Computed values

According to PET-OMat-S (machine-learned potential), Pb4HgSeTe4 (R3m) has a volume of 33.4 Å³/atom.
At the DFT-PBE level, Na2LiS3 (Amm2) (+2% biaxial strain in the (001) plane, other dimensions held) shows a mean electron mass of 0.37 m_e.
At the DFT-PBE level, Co3Ca2P4 (I4/mmm, no. 139) shows a largest spin moment on one atom of 0.000 μB.
At the DFT-PBE level, AlScIn2O6 (Cm, no. 8) (-2% uniaxial strain along [100]) shows a volume of 12.2 Å³/atom.
According to MACE-MPA-0 (machine-learned potential), zinc metasilicate (ZnSiO3) (R32, no. 155) has an energy of formation of -2.16 eV/atom. Experiment gives ZnSiO3 (phase not stated) a formation enthalpy of -1260 kJ/mol (298 K).
According to PBE+D3(BJ), TiSSe (P3m1, no. 156) has a volume of 19.3 Å³/atom.
According to revTPSS, ZrSnS4 (Cmmm) (remark: doubtful: it includes the strain energy of another functional's geometry) has an energy of formation of -0.90 eV/atom.
At the DFT-PBEsol level, Fe9Co5Ni2 (P4/mmm) (-3.6% uniaxial strain along [100], other dimensions held) shows a net moment of 2.09 μB/atom.
According to DFT (LDA), WMoS2Se2 (P-6m2) (-4.5% biaxial strain in the (0001) plane) has a volume of 16.9 Å³/atom.
According to DFT-PBE, nickel oxide (NiO) (P42/mmc, no. 131) has a lowest optical phonon at the zone centre (negative if imaginary) of 227.1 cm⁻¹.
According to DFT-PBE, Pt2Ge (P63/mmc, no. 194) has a volume of 16.0 Å³/atom.
At the MACE-MPA-0+D3(BJ) (machine-learned potential) level, YIn2ScN4 (P3m1, no. 156) shows a volume of 15.7 Å³/atom.